Ta (Im-3m) by PW91 → incompressibility 196 GPa [experiment: bulk modulus 197 GPa (polycrystal, 293 K)]